Simulation summary

| formula | space group | case | method | remark | result |
|---|---|---|---|---|---|
| monoclinic UB2O6 | C2/c, #15 | - | HSE06 hybrid DFT | - | calculated E_gap 4.77 eV |
| CsCdP | Cmcm | neutral Cd vacancy, Cd-rich | r2SCAN meta-GGA | - | formation energy 1.25 eV |
| rhombohedral MgSc8In22TcS48 | R3, #146 | - | r2SCAN meta-GGA | - | bulk modulus B_0 83 GPa |
| rhombohedral K2BaAu4(0001) slab | R-3m, #166 | - | r2SCAN meta-GGA | - | vacuum work function 2.06 eV |
| pyrochlore Lu2V2O7 | Fd-3m, #227 | - | r2SCAN meta-GGA | - | formation energy -3.21 eV atom⁻¹ |
| rhombohedral Cd3BeTe4 | R3m, #160 | - | r²SCAN+rVV10 | - | formation energy -0.44 eV atom⁻¹ |
| tetragonal Sc2ZrGa | P4/mmm, #123 | - | r2SCAN meta-GGA | the magnetic order is undecided | magnetization M 0.53 μ_B/atom |
| monoclinic Ba7SrMn4O12 | Pm, #6 | - | r²SCAN+U | - | mass density 5.80 g cm⁻³ |
| trigonal Sc2TiGa | P-3m1, #164 | - | r2SCAN meta-GGA | - | bulk modulus B_0 79 GPa |
| monoclinic Ta7Ni18Pd3 | C2/m, #12 | - | r2SCAN meta-GGA | - | shear modulus μ 100 GPa; E 263 GPa |
| LiGe6(BF4)N6F6 | P21 | - | vdW-DF-cx | - | calculated minimum direct band gap 3.05 eV |
| Sn3GeO6 | R3 | - | r2SCAN meta-GGA | - | formation energy -1.62 eV atom⁻¹ |